Calculated properties

Formula  Space group  System  Functional  Remark  Result
TiTaN2  P-6m2, hexagonal  -  r²SCAN  -  magnetic moment per atom 0.24 μB/atom
Co2LaGeSi  I4mm, tetragonal  -  SCAN  -  N(E) within ~0.2 eV of EF 0.591 states/eV per atom
Nb3Ta2P5  C2/m, monoclinic  -  r²SCAN  -  N(E) within ~0.2 eV of EF 0.614 states/eV per atom
CuAgLiSe2  C2/m, monoclinic  -  PBE  -  ΔEf -0.22 eV/atom
Sn3ZrS8  R-3m, rhombohedral  -  PBE  doubtful  ⟨ε∞⟩ 8.372; orientationally averaged refractive index in the long-wavelength limit 2.893
Pb2OFCl  Cmme, orthorhombic  (001) plane strained biaxially by +0.8%  MACE-MPA-0 (machine-learned potential)  -  strain energy 0.546 meV/atom; average in-plane normal stress (+ tensile, − compressive) 0.481 GPa
wurtzite-derived zinc silicon nitride  -  (001) plane strained biaxially by +1%  PBE+D3(BJ)+U  -  direction-averaged hole mass mh (harmonic mean) 1.176 m_0; strain energy 2.738 meV/atom; average in-plane normal stress (+ tensile, − compressive) 4.523 GPa
Cu6Pt  R-3m, rhombohedral  at 2.5 gigapascals  PET-OMAD-S (machine-learned potential)  -  volume per atom 11.9 Å^3/atom
Li4Cl3Br  C2/m  +1.2% biaxial strain in the (010) plane  PBE0@PBE  -  theoretical Eg (direct) 7.471 eV
Sn3Co7Au2  P3m1, trigonal  -  PET-OMat-S (machine-learned potential)  -  elastic stiffness constant C11 205.1 GPa; elastic stiffness constant C12 113.5 GPa; elastic stiffness constant C13 102.6 GPa; elastic stiffness constant C33 120.6 GPa; elastic stiffness constant C44 24.97 GPa
InAlLuScO6  R3, rhombohedral  -  PBE  -  crystal density 5.909 g/cm3; mean nearest-neighbour distance 2.018 angstrom; length of lattice vector a 5.380 angstrom; lattice constant c 15.39 angstrom; mean Lu-site bond distance (CN = 6) 2.206 angstrom
AlWTi  Fmm2, orthorhombic  -0.8% uniaxial strain parallel to [010]  PBEsol  -  volume per atom 15.6 Å^3/atom